{"compound": "La2Ru2Al", "space_group": "Cmce", "method": "r²SCAN", "average interband ε₂ between 800 and 2500 nm": 31}
{"compound": "ScZr2Au6", "space_group": "C2/m", "method": "r²SCAN", "average interband ε₂ between 800 and 2500 nm": 27}
{"compound": "Pt2AuIn", "space_group": "Pmmm", "method": "r²SCAN", "average interband ε₂ between 800 and 2500 nm": 26}
{"compound": "AgAu2", "space_group": "P-3m1", "method": "r²SCAN", "average interband ε₂ between 800 and 2500 nm": 18}
{"compound": "Sr2Al2Ge3", "space_group": "C2/m", "method": "r²SCAN", "average interband ε₂ between 800 and 2500 nm": 7.6}
{"compound": "Pd8AgAs2", "space_group": "C2/m", "method": "r²SCAN", "average interband ε₂ between 800 and 2500 nm": 38}
{"compound": "ZrRh6Ga5", "space_group": "Cmmm", "method": "r²SCAN", "average interband ε₂ between 800 and 2500 nm": 25}
{"compound": "Hf2Cu4ZnAl", "space_group": "P-3m1", "method": "r²SCAN", "average interband ε₂ between 800 and 2500 nm": 28}
{"compound": "HoFe4Al8", "space_group": "I4/mmm", "method": "r²SCAN", "average interband ε₂ between 800 and 2500 nm": 33}
{"compound": "MoAlGe", "space_group": "P3212", "method": "r²SCAN", "average interband ε₂ between 800 and 2500 nm": 15}
{"compound": "Ir8Pd", "space_group": "I4/mmm", "method": "r²SCAN", "average interband ε₂ between 800 and 2500 nm": 88}
{"compound": "TiNbZnSn", "space_group": "Pmmm", "method": "r²SCAN", "average interband ε₂ between 800 and 2500 nm": 36}